Simulation summary

Compound & Symmetry & Case & Functional & Remark & Result \\
\hline
the reaction C2H5* → CH3* + CH2* on Ir(111) & - & - & optB88-vdW//rev-vdW-DF2 & not checked against measurements & reaction energy with each species adsorbed separately 0.16 eV \\
amorphous phase of In-Ga-Zn-O with 5:1:3 cation stoichiometry & - & O atom (neighbours Zn at 1.88 Å (which has 3 O), Zn at 2.05 Å (5 O), In at 2.07 Å (4 O); H at 2.26 Å; 2.26 Å from the defect) at an O vacancy holding one H (charge -1; as H on metal; the missing O was bonded to 1 Ga and 2 Zn; nearest metals In at 1.6 Å, In at 1.8 Å, Zn at 1.9 Å, Zn at 3.5 Å and In at 3.6 Å) & r2SCAN ΔSCF & not checked against measurements; a learned potential made the glass; it may ionize in a larger cell; metals trap two of the electrons, and in HSE06 such forms are almost never as stable as charge +1; without the cell's charged background, about 0.2 eV higher per unit of positive charge & O 1s BE shift vs. mean O BE of the defect-free film -1.43 eV \\
gas-phase dissociation Hf(vinyl)Cl3 → Hf(vinyl)Cl2 + Cl & - & - & r2SCAN-D4//ωB97X-D3(BJ) & not checked against measurements & BDE at 0 K 5.24 eV \\
adsorbate-free Ru(0001) & - & N atom (in C2H6NSi; bonded to 2 C and Si) of reacted SiH3(NMe2) (split into C2H6NSi (on Ru) and 3 × H (on Ru)), θ = 0.99 nm⁻² & RPBE ΔSCF on r2SCAN+rVV10 geometries & its lab check passed, but had no case like this; other products may be lower & binding energy E_b of the nitrogen 1s level with respect to the Fermi energy after calibration to one experimental line 398.43 eV \\
aqueous cleavage of the In-N bond of [In(OH)3-NH2]⁻ (a cluster model of InN in an alkali) by water & - & 3 extra explicit H2O, pure water, hydrolysis reaction & ωB97M-V/SMD//B3LYP-D4 & this method missed its lab check; includes the metal's uptake of water; the metal may hold too few waters & reactant complex (RC) electronic energy relative to infinitely separated reactants -121.4 kJ mol⁻¹; electronic barrier to In–N bond scission measured from the separated reactants -85.6 kJ mol⁻¹; electronic energy of the post-reaction complex with respect to the separated reactants -94.3 kJ mol⁻¹ \\
cobalt disilicide & Fm-3m & unsupported (111) film with a thickness of 0.61 nm, made, atomic layers: 6, termination: Si on Co (both surfaces), as-cut outer layer spacing: 0.77 Å, adsorbate: N (ordered, top surface), coverage: 8.2 atoms/nm², temperature: 300 K, current direction: [10-1] & PBEsol on rescaled r2SCAN geometries & not checked against measurements & ballistic conductance per unit width G/W 5.09 G₀/nm; area-specific ballistic conductance G_bal/A 0.643 ×10¹⁵ S/m²; ballistic G/A as a fraction of the bulk value 0.799; relative conductivity σ/σ_bulk (constant-τ approximation, same τ for both) 0.390; ballistic conductance normalised by that of the bare film for the same transport direction 0.610 \\
hydroxylated (0001) surface of α-quartz SiO2 with 9.7 geminal Si-OH groups per nm² & - & etch step (*O)2SiF2 + Cl2(g) → (*O)SiClF2 + *OCl (Cl2 breaking the Si-O back bond), 1.44 nm² supercell & HSE06-D3(BJ)//r2SCAN+rVV10 & r2SCAN+rVV10 missed its lab check on barriers; a lower path may exist & E(TS) − E(adsorbed reactants) 3.03 eV; saddle-point energy relative to the separated-reactant asymptote 2.71 eV; effective activation energy E_a,eff (greatest rise from any state to any later state) 3.03 eV \\
bare m-HfO2(001) + 0.9 HBr(ads)/nm² in a rearranged geometry & - & surface unit cell of 1.05 nm² & r2SCAN+rVV10 & - & modification-induced vacuum level shift, measured against the potential deep inside the slab -0.28 eV \\
dissociative electron attachment to gas-phase OsCl yielding Cl⁻ and Os & - & - & CCSD(T)//ωB97X-D3(BJ) & not checked against measurements; includes a large, rough spin-orbit shift & thermodynamic energy threshold E_thr at 0 K -0.14 eV \\
a-InGaZnO4 (cooling rate 3 K/ps) & - & O atom (bonded to 1 In, 1 Ga and 1 Zn; 2.47 Å from the defect) at an O vacancy holding one H (charge -1; as H on metal; the missing O was bonded to 1 In, 1 Ga and 2 Zn; nearest metals Ga at 1.7 Å, Zn at 1.9 Å, In at 2.4 Å, Zn at 2.5 Å and Ga at 3.5 Å) & r2SCAN & such values missed their lab check; a learned potential made the glass; it may ionize in a larger cell; metals trap two of the electrons, and in HSE06 such forms are almost never as stable as charge +1 & NQCC C_Q for ¹⁷O 5.60 MHz; η_Q 0.37 \\
gas-phase reaction AlH3(NEtMe2) + NH3 → AlH2(NH2)(NEtMe2) + H2 & - & - & ωB97M-V//PBE0-D3(BJ) & not checked against measurements; the barrier from the reactants' complex may be much higher & ΔH‡ (298 K), one step, relative to separated reactants 73.9 kJ mol⁻¹; one-step Gibbs free energy barrier at 298 K and 1 bar relative to the separated reactants 119 kJ mol⁻¹; one-step Gibbs free energy barrier at 500 K and 1 bar relative to the separated reactants 150 kJ mol⁻¹; one-step Gibbs free energy barrier at 700 K and 1 bar relative to the separated reactants 180 kJ mol⁻¹ \\
wurtzite AlN with Ga on 12.5% of the cation sites and La on 12.5% of the cation sites & - & stress-free, one quasi-random Al36Ga6La6N48 cell, single domain & LDA & not checked against measurements & piezoelectric coefficient e33 1.64 C/m²; piezoelectric coefficient e31 -0.57 C/m²; piezoelectric coefficient e15 -0.61 C/m²; clamped-film piezoelectric coefficient e31,f -1.18 C/m² \\